Task: estimate the PBEsol + Boltzmann transport result for CaZn2Al2 in I4/mmm (remark: the same calculation in r2SCAN missed its lab check).
Answer: ρph along the a axis at 373 K 9.81 μΩ-cm, electrical resistivity due to phonon scattering at 373 K, current along c 13.0 μΩ-cm and phonon-limited electrical resistivity at 373 K, averaged over directions 10.7 μΩ-cm

Q: What does ωB97X-D3(BJ) give for the gas-phase formation of WO2ClI and AlClI2 from WO2Cl2 and AlI3 via ligand exchange?
A: The ΔrS(298 K, 1 bar) is 16.9 J/(mol K) and the zero-point vibrational energy contribution to the heat of reaction is -0.1 kJ mol⁻¹.

Q: What does TASK on r²SCAN geometries give for SiGe (space group F-43m) doped with 7.3×10²⁰ cm⁻³ B occupying 3.12% of the Ge sublattice (periodically doped ordered alloy, neutral impurities, r2SCAN cell parameters from before doping, excluding SOC) (remark: not checked against measurements)?
A: The change in VBM energy due to doping, with the host atom cores as reference is 0.069 eV, the spectral weight PKm(k) of the valence band edge state is 99 %, the B character of the VBM is 1.6 %, the ΔE_CBM (doped minus undoped, host cores aligned) is 0.042 eV, the Bloch spectral weight of the CB edge is 98 % and the fraction of the conduction band edge state on boron is 0.4 %.

Task: estimate the rev-vdW-DF2 with HSE06 band edges result for a Pd substitutional on Si in 4H-SiC in P63mc (substitution at the 2b Wyckoff site, 4-fold coordinated by carbon, mean distance 1.89 Å, chemical potentials set to those of the pure elements) (remark: not checked against measurements).
Answer: formation energy for EF in the middle of the band gap 5.46 eV and most stable charge state with the Fermi level at midgap 0.00 e

Task: estimate the HSE06 hybrid DFT result for monoclinic (P21/c) Hf0.5Zr0.5O2 with Nb on 6.25% of the cation sites and N on 3.12% of the anion sites (stress-free, one quasi-random Hf15Zr15Nb2O62N2 cell) (remark: not checked against measurements).
Answer: shortest axis of the pseudocubic unit cell 5.129 Å, pseudocubic lattice parameter bpc, with apc ≤ bpc ≤ cpc 5.172 Å and long-axis lattice parameter of the pseudocubic cell 5.314 Å

Task: estimate the RPBE result for interstitial C atom at the boundary between fcc Cu grains meeting on (1 -4 1)/(-11 -4 5), asymmetric Σ27, 35.4° (65 sites prescreened with a machine-learned potential, this one at rank 47 from the most stable, 1.23 solute atoms per square nanometre) (remark: not checked against measurements).
Answer: impurity segregation energy from the most stable site in the copper bulk (negative if the impurity is bound) -0.13 eV

Task: estimate the r²SCAN ΔSCF on r²SCAN+rVV10 geometries result for a Zn atom (bonded to 2 Cl, and to 2 O of the surface) of intact adsorbed ZnCl2 on hydroxylated α-Al2O3(0001) termination with 15.3 μ-OH/nm² (coverage 0.73 × 10¹⁴ cm⁻²) (remark: its lab check passed, but had no case like this; its calibration, in a metal, may not carry over).
Answer: Zn 2p3/2 core-level binding energy (CLBE, from the surface's pre-adsorption vacuum level, aligned to one measured peak) 1026.22 eV

Q: What does RPBE//rev-vdW-DF2 give for the reaction SiH2Cl2* → SiHCl2* + H* on Si-terminated C54-TiSi2(111) precovered with 3.7 N(CH3)2 per nm² (1.36 nm² cell) (remark: not checked against measurements; an adsorbed state may be short-lived; it may split as it lands; the layer rearranges into a higher form than its reference, and a lower one may exist)?
A: The reaction energy with each species adsorbed separately is 0.40 eV.

Q: What does LAK on r²SCAN geometries give for an O atom (bonded to 3 In; 3.94 Å from the defect) at interstitial H (charge -1; as H on metal; nearest metals In at 1.8 Å, Ga at 2.7 Å, Zn at 2.9 Å, Ga at 2.9 Å and In at 2.9 Å) in amorphous InGaZnO4 (cooled at 3 K/ps) (remark: such values missed their lab check; a learned potential made the glass; usually not the lowest form at this charge; includes a lasting rearrangement of the glass)?
A: The ¹⁷O quadrupole coupling C_Q (eQV_zz/h) is 4.90 MHz.

Q: What does transition-state theory on r²SCAN+rVV10 with RPBE's prefactor give for a Co adatom on a pseudomorphic monolayer of Ni on Co(0001) (remark: not checked against measurements; the added element's arrangement is assumed; only a scale, as the barrier is under 3 kT)?
A: The k_hop per path along the easiest direction (T = 25 °C) is 4e+11 s⁻¹, the k_hop per path along the easiest direction (T = 100 °C) is 5.8e+11 s⁻¹, the k_hop per path along the easiest direction (T = 250 °C) is 8.8e+11 s⁻¹ and the k_hop per path along the easiest direction (T = 400 °C) is 1.1e+12 s⁻¹.

Q: What does r2SCAN meta-GGA give for an H atom (neighbours Ga at 1.57 Å (which has 3 O), Ga at 2.17 Å (4 O); nearest O at 2.40 and 2.50 Å) at interstitial H (charge -1; as H on metal; nearest metals Ga at 1.6 Å, Ga at 2.2 Å, Ga at 2.5 Å, Ga at 2.6 Å and Ga at 3.2 Å) in Ga2O3 in the amorphous state (remark: such values missed their lab check, which had only other elements; a learned potential made the glass; usually not the lowest form at this charge; includes a lasting rearrangement of the glass)?
A: The ²H quadrupole coupling constant C_Q is 0.074 MHz and the EFG tensor asymmetry is 0.22.

Q: What does r²SCAN-D4//ωB97X-D3(BJ) give for the gas-phase dissociative ionization e⁻ + IrMe3 → IrMe2⁺ + CH3 + 2 e⁻ (remark: not checked against measurements; includes a large, rough spin-orbit shift)?
A: The reaction threshold energy from thermochemistry at 0 K is 10.44 eV.

Task: estimate the HSE06 hybrid DFT result for substitutional Ir in diamond cubic Si (using elemental reference phases for the atomic chemical potentials) (remark: not converged with the cell's size; a hybrid suits this metal reservoir poorly; not checked against measurements).
Answer: formation energy E_f of the defect with charge -1 for a Fermi level at the top of the valence band 1.58 eV

Q: What does PBE0-D3(BJ)/SMD//B3LYP-D4 give for the aqueous oxidation of the Si-Si bond of SiH(OH)-SiH2 in the ring SiH(OH)(SiH2)3 (a cluster model of amorphous silicon) by peracetic acid (3 additional explicit water molecules, 1 M etchant, stepwise oxidation) (remark: this method missed its lab check; in ωB97M-V/SMD it lies below a neighboring minimum, so is no barrier from that side)?
A: The first transition-state free energy with respect to infinitely separated reactants (silicon–oxygen bond formation and hydrogen transfer, 25 °C) is 57.4 kJ mol⁻¹.

Task: estimate the r²SCAN+rVV10 result for a lone Ru adatom on stepped Rh(111) at the B step (triangular microfacet) (remark: this method missed its lab check on barriers; the adatom is metastable, as it's lower once it enters or rearranges the surface; functionals disagree on its spin; the slab's magnetism may be an artefact).
Answer: terrace migration energy for hopping, upper terrace 0.191 eV, barrier to adatom hopping along the ascending step edge, on the lower terrace side 0.686 eV and step-edge (Ehrlich–Schwoebel) barrier for interlayer hopping, descent saddle minus terrace saddle 0.551 eV

Task: estimate the scalar-relativistic PBE0 result for an isolated neutral Cr–Ge atom pair (b = 0 trajectory on the lowest electronic state found, as a function of relative translational energy) (remark: not checked against measurements).
Answer: r_min(E = 1000 eV) 0.535 Å and r_min(E = 3000 eV) 0.3777 Å

Task: estimate the r2SCAN meta-GGA result for the Ti-O pair (Ti on Mo's site and interstitial O) in Mo in Im-3m (108-site supercell, 1.94 Å apart, sharing 2 host neighbours, O beside 3 Mo).
Answer: d_min(O-Mo) 1.94 Å

Task: estimate the r²SCAN+rVV10 result for the removal of one surface atom as AlBr2(g) on Br-covered Al(111) at a coverage of 4.8 Br atoms/nm², starting from the clean surface (periodic surface cell, 0.83 nm² in area) (remark: not checked against measurements; a rebuilt layer, which a real surface needn't reach; an upper bound).
Answer: energy cost of removal at the easiest site found, with any ligands abstracted from the surface 2.48 eV

Q: What does HSE06 hybrid DFT give for an Al atom (bonded to 4 O at 1.81 to 1.97 Å; 1.6 Å from the defect's centre; 2.0 Å into the amorphous Al2O3 from the interface) at an O vacancy (charge 0; 0.3 Å into the amorphous Al2O3 from the interface) in a stack of bilayer of a-ZrO2 on top of a-Al2O3 (remark: one small model of the interface)?
A: The IAO partial charge on Al in the ground state is 0.90 e.

Task: estimate the scalar-relativistic Hartree-Fock result for an isolated pair of neutral Kr and Sr atoms (lowest electronic state found, relative to the separate atoms) (remark: not checked against measurements).
Answer: E_int at R = 3.5 Å 0.311 eV, E_int at R = 3.75 Å 0.218 eV and E_int at R = 4 Å 0.151 eV

Q: What does r²SCAN+rVV10 give for a wurtzite-phase Al0.67Sc0.33N (0001) layer between two grounded N-terminated VN (111) contacts (rock-salt VN strained to fit a film 8 cation layers thick, ordered alloy with the less common cation in zigzag chains, sharp interfaces, single domain, polarized away from the interface in question) (remark: not checked against measurements; an electrode reconstructed)?
A: The N_contacts/A for Sc(film)–V(electrode) is 7.2 per nm², the minimum Sc(film)–V(electrode) interatomic distance d_min is 2.92 Å and the ⟨d⟩ of Sc(film)–V(electrode) contacts is 3.23 Å.

Q: What does RPBE//rev-vdW-DF2 give for SiClF* → SiCl* + F* on the Si-terminated Mo5Si3(110) surface (remark: not checked against measurements)?
A: The reaction energy with each species adsorbed separately is 0.35 eV.

Task: estimate the r²SCAN+rVV10 result for wurtzite AlN containing 33.3 at.% yttrium relative to total cations ((0001) epitaxial film, -2% biaxial strain, alloy modeled by one Al32Y16N48 SQS).
Answer: effective coordination number of Al 3.9, mean bond distance of Al to its bonded neighbours 1.909 Å, effective coordination number of Y 4.0, mean bond distance of Y to its bonded neighbours 2.213 Å, effective coordination number of N 3.4 and mean bond distance of N to its bonded neighbours 1.952 Å

Q: What does ωB97M-V//PBE0-D3(BJ) give for the gas-phase reaction ZrI4 + H2S → ZrI3(SH) + HI (remark: not checked against measurements; the barrier from the reactants' complex may be much higher)?
A: The single-step enthalpy barrier at 298 K from separated reactants is 66.5 kJ mol⁻¹, the ΔG‡ (298 K, 1 bar), one step, relative to separated reactants is 105 kJ mol⁻¹, the ΔG‡ (500 K, 1 bar), one step, relative to separated reactants is 133 kJ mol⁻¹ and the ΔG‡ (700 K, 1 bar), one step, relative to separated reactants is 159 kJ mol⁻¹.